an extra Zn atom in amorphous silicon oxycarbide with 9% C and no H, charge 0, mean over cells' lowest sites | r2SCAN+rVV10 on r2SCAN geometries (remark: not checked against measurements; the glass is a bond-switching model) | formation energy in the Zn-rich limit (bulk Zn reference): 0.95 eV | E$_{sol}$ (ref. free Zn atom): -0.74 eV
cubic TiN (Fm$\bar{3}$m), V_Ti–I complex, I neighboring 6 N and 4 Ti, vacancy creation included, reference states: I2(g) for added I, elemental titanium for removed Ti | RPBE on rescaled r2SCAN geometries (remark: not checked against measurements) | energy of solution ΔE$_{sol}$ (ZPE not included): 12.59 eV | dissolution energy with r2SCAN zero-point correction: 12.62 eV
cubic Rh (Fm$\bar{3}$m), interstitial C atom, minimum-energy position, 6 Rh around C, diamond as the C source | PBEsol on rescaled r2SCAN geometries (remark: the same calculation in r2SCAN missed its lab check on heats of solution) | energy of solution ΔE$_{sol}$ (ZPE not included): 0.96 eV
an extra V atom in amorphous WN, relaxed from the largest voids, mean over sites | DFT (r2SCAN) (remark: not checked against measurements; a learned potential made the glass) | formation energy in the V-rich limit (bulk V reference): -1.13 eV
WN (Pm-3m), Au on W's site | PBEsol on r2SCAN geometries (remark: not checked against measurements) | solution energy of Au relative to bulk Au and bulk W: 5.13 eV
tetragonal TiAl$_3$ (I4/mmm), interstitial B atom, lowest-energy site, B referenced to B$_2$H$_6$ with H$_2$ as by-product | RPBE on rescaled r2SCAN geometries (remark: not checked against measurements) | energy of solution ΔE$_{sol}$ (ZPE not included): 1.05 eV | dissolution energy with r2SCAN zero-point correction: 0.74 eV
tetragonal Ru$_2$Al$_3$ (I4/mmm), V_Ru–F complex, vacancy creation plus F insertion beside 5 Al, HF dissociating to supply F and give off H$_2$, removed Ru at the pure element's chemical potential | r2SCAN+rVV10 on rescaled r2SCAN geometries (remark: not checked against measurements) | energy of solution ΔE$_{sol}$ (ZPE not included): 2.01 eV | dissolution energy with r2SCAN zero-point correction: 1.94 eV
Na_i in a-Si:H ([H] = 10 at.%), defect charge +1, E$_F$ at mid-gap, mean over cells (lowest-energy site in each) | r2SCAN+rVV10 on r2SCAN geometries (remark: not checked against measurements; a learned potential made the glass; the glass settled further in some cells) | formation energy in the Na-rich limit (bulk Na reference): -1.14 eV | E$_{sol}$ (ref. free Na atom): -2.27 eV
porous organosilicate glass (SiCOH) with two methyl groups to three Si (modelled as Si27C18O45H54), one Ar atom, at one cell's lowest site, centred 2.85 Å from the nearest atom of the undisturbed glass, closest contact Ar to H 2.89 Å | r2SCAN on r2SCAN+rVV10 geometries (remark: not checked against measurements; the glass is a bond-switching model) | gas insertion energy E$_{ins}$ (w.r.t. the free gas, negative for binding): -0.04 eV
interstitial K in amorphous TaN, seeded in the largest open-volume sites and relaxed, site-averaged | DFT (r2SCAN) (remark: not checked against measurements; a learned potential made the glass; the glass settled further at some sites) | formation energy in the K-rich limit (bulk K reference): 2.05 eV
amorphous SiO2 of ordinary density, built by bond switching, one H2O molecule, at one cell's lowest site, centred 2.93 Å from the nearest atom of the undisturbed glass, closest contact H to O 2.04 Å | r2SCAN on r2SCAN+rVV10 geometries (remark: not checked against measurements; the glass is a bond-switching model) | gas insertion energy E$_{ins}$ (w.r.t. the free gas, negative for binding): -0.38 eV
Si$_{22}$C$_{22}$O$_{33}$H$_{66}$ supercell representing low-k OSG (SiCOH) with one terminal methyl per Si, one H2 molecule, most favorable site in one cell, center to nearest glass atom 2.46 Å before insertion, shortest contact after insertion 2.63 Å for H–H | r2SCAN on r2SCAN+rVV10 geometries (remark: not checked against measurements; the glass is a bond-switching model) | gas insertion energy E$_{ins}$ (w.r.t. the free gas, negative for binding): -0.03 eV
orthorhombic TiSi$_2$ (Fddd), interstitial Rh atom | optB86b-vdW on r2SCAN geometries (remark: not checked against measurements) | Rh defect formation energy (reference: elemental bulk Rh): 1.55 eV
interstitial Ag in amorphous W$_{36}$Si$_{14}$N$_{50}$, seeded in the largest open-volume sites and relaxed, site-averaged | DFT (r2SCAN) (remark: not checked against measurements; a learned potential made the glass) | formation energy in the Ag-rich limit (bulk Ag reference): 1.03 eV
hexagonal TaSi$_2$ (P6$_2$22), interstitial Pt atom | PBEsol on r2SCAN geometries (remark: not checked against measurements) | Pt defect formation energy (reference: elemental bulk Pt): 2.78 eV
cubic Cu (Fm$\bar{3}$m), bound vacancy–phosphorus pair, phosphorus uptake from gaseous P2 at a site bordered by 12 Cu, counting the cost of creating the vacancy | PBEsol on rescaled r2SCAN geometries (remark: not checked against measurements) | energy of solution ΔE$_{sol}$ (ZPE not included): -1.17 eV | dissolution energy with r2SCAN zero-point correction: -1.16 eV
ruthenium interstitial in hydrogenated silicon nitride glass (SiN:H), 20 at.% hydrogen, defect charge +1, E$_F$ at mid-gap, mean over cells (lowest-energy site in each) | DFT (r2SCAN) (remark: not checked against measurements; the glass is a bond-switching model; the glass settled further in some cells) | formation energy in the Ru-rich limit (bulk Ru reference): 2.91 eV | E$_{sol}$ (ref. free Ru atom): -3.36 eV
cubic V (Im$\bar{3}$m), interstitial N atom, lowest-energy site, N coordinated by 6 V, N from NH$_3$ with H$_2$ released | DFT (r2SCAN) (remark: this method missed its lab check on heats of solution; run without spin, though r2SCAN would give the crystal moments) | energy of solution ΔE$_{sol}$ (ZPE not included): -2.28 eV | zero-point-corrected energy of solution ΔE$_{sol}$: -2.69 eV
tetragonal Mo$_2$N (I4$_1$/amd), interstitial Mn atom | PBEsol on r2SCAN geometries (remark: not checked against measurements; the host's order may not be its lowest; the perfect host can distort, which makes this less sure; a lower, rearranged form of the interstitial may be missing) | Mn defect formation energy (reference: elemental bulk Mn): 4.04 eV
orthorhombic RhSi (Pnma), interstitial O atom, O at its most stable position, relative to O$_2$ gas | RPBE on rescaled r2SCAN geometries (remark: not checked against measurements) | energy of solution ΔE$_{sol}$ (ZPE not included): 0.64 eV | dissolution energy with r2SCAN zero-point correction: 0.68 eV
interstitial Be in amorphous SiO$_2$, defect charge +1, E$_F$ at mid-gap, mean over cells (lowest-energy site in each) | HSE06 on r2SCAN geometries (remark: not checked against measurements; a learned potential made the glass; charge or spin leaves the guest in some cells) | E$_{sol}$ (ref. free Be atom): -2.61 eV
interstitial Sc in amorphous SiO$_2$, defect charge +1, E$_F$ at mid-gap, mean over cells (lowest-energy site in each) | DFT (r2SCAN) (remark: not checked against measurements; a learned potential made the glass) | formation energy in the Sc-rich limit (bulk Sc reference): -0.87 eV | E$_{sol}$ (ref. free Sc atom): -4.88 eV
interstitial Ba atom in OSG (SiCOH) with two methyl groups per three Si atoms, defect charge +2, E$_F$ at mid-gap, mean over cells (lowest-energy site in each) | r2SCAN+rVV10 on r2SCAN geometries (remark: not checked against measurements; the glass is a bond-switching model) | formation energy in the Ba-rich limit (bulk Ba reference): -2.21 eV | E$_{sol}$ (ref. free Ba atom): -4.41 eV
amorphous silicon oxycarbide with 9% C and without H, containing one interstitial Ru atom, for q = 0, averaged over cells with only the lowest-energy site of each counted | DD-PBE0 on r2SCAN geometries (remark: not checked against measurements; the glass is a bond-switching model) | E$_{sol}$ (ref. free Ru atom): -1.73 eV
Nb2N (P-31m), Ru on Nb's site, rich limits set by the pure elements or spontaneous vacancies, ignoring other compounds | PBEsol on r2SCAN geometries (remark: not checked against measurements) | defect formation energy of dissolved Ru, Nb-rich chemical potentials, bulk Ru reference: 2.14 eV | defect formation energy of dissolved Ru, N-rich chemical potentials, bulk Ru reference: 0.53 eV
trigonal Ta$_2$N (P$\bar{3}$1m), interstitial O atom, most favorable position, O surrounded by 6 Ta and 2 N atoms, with respect to O in gaseous O$_2$ | DFT (r2SCAN) (remark: not checked against measurements) | energy of solution ΔE$_{sol}$ (ZPE not included): -1.78 eV | zero-point-corrected energy of solution ΔE$_{sol}$: -1.75 eV
hydrogenated amorphous silicon carbonitride (SiCN:H) with 21% H (modelled as Si46N32C26H28), one Ne atom, at one cell's lowest site, centred 2.6 Å from the nearest atom of the undisturbed glass, closest contact Ne to H 2.61 Å | PBE0-D3(BJ) on r2SCAN+rVV10 geometries (remark: not checked against measurements; the glass is a bond-switching model) | gas insertion energy E$_{ins}$ (w.r.t. the free gas, negative for binding): -0.08 eV
an extra Na atom in amorphous Ta3N5, charge +1, Fermi level at mid-gap, mean over cells' lowest sites | DD-PBE0 on r2SCAN geometries (remark: not checked against measurements; a learned potential made the glass) | E$_{sol}$ (ref. free Na atom): -3.46 eV
interstitial Mo in amorphous Si$_4$O$_5$N$_2$, defect charge +1, E$_F$ at mid-gap, mean over cells (lowest-energy site in each) | PBEsol on r2SCAN geometries (remark: not checked against measurements; a learned potential made the glass) | formation energy in the Mo-rich limit (bulk Mo reference): 4.20 eV | E$_{sol}$ (ref. free Mo atom): -2.92 eV
interstitial Ru in amorphous La$_2$Si$_2$O$_7$, for q = 0, averaged over cells with only the lowest-energy site of each counted | PBEsol on r2SCAN geometries (remark: not checked against measurements; a learned potential made the glass; this method may prefer other sites) | formation energy in the Ru-rich limit (bulk Ru reference): 3.69 eV | E$_{sol}$ (ref. free Ru atom): -4.08 eV
amorphous silicon oxycarbide with 9% C and without H, containing one interstitial Mo atom, defect charge +2, E$_F$ at mid-gap, mean over cells (lowest-energy site in each) | PBEsol on r2SCAN geometries (remark: not checked against measurements; the glass is a bond-switching model) | formation energy in the Mo-rich limit (bulk Mo reference): 5.90 eV | E$_{sol}$ (ref. free Mo atom): -1.21 eV
TaN (P-6m2), Ti on Ta's site | optB86b-vdW on r2SCAN geometries (remark: not checked against measurements) | solution energy of Ti relative to bulk Ti and bulk Ta: -0.76 eV